DFT results

When SrNiCu2 [R3m] is calculated with DFT (PBEsol), the theoretical energy gap is 0.00 eV.
We ran hybrid DFT (HSE06) on Pb3Ge3Si2 [Pmm2, orthorhombic] and found that its theoretical energy gap is 0.00 eV.
When In2O3 [P-42_1c, tetragonal] is calculated with MS0, the theoretical energy gap is 1.31 eV. In the lab, In2O3 (bixbyite, Ia-3) shows an optical gap of 3.71 eV.
When Sn3HfO8 [Pmmm, orthorhombic] is calculated with evGW@r2SCAN, the theoretical energy gap is 4.08 eV.
We ran GW (G0W0@r2SCAN) on ordered In0.4Al0.6N [R3m, rhombohedral] and found that its theoretical energy gap is 2.06 eV.
We ran DFT (PBEsol) on NiWZr2 [P4/mmm, tetragonal] and found that its theoretical energy gap is 0.00 eV.
We ran TM on Au2Ge2BiSb [Pm, monoclinic] (under uniaxial strain of +0.5% in the [001] direction) and found that its theoretical energy gap is 0.00 eV.
When Pb4CdTe5 [R-3m] is calculated with hybrid DFT (HSE06), the theoretical energy gap is 0.82 eV.
When CuAu2Mo [P4mm, tetragonal] is calculated with MS2, the theoretical energy gap is 0.00 eV.
When ordered Hf0.8Ti0.2S1.2Se0.8 [P3m1, trigonal] is calculated with PBEsol+DMFT, the theoretical energy gap is 0.36 eV.
When PbSnGe2 [Pmc2_1, orthorhombic] is calculated with hybrid DFT (HSE06), the theoretical energy gap is 0.00 eV.
We ran hybrid DFT (HSE06) on Pb2HgSn3Se6 [C2/m] (-3% uniaxial strain along [010]) and found that its theoretical energy gap is 0.36 eV.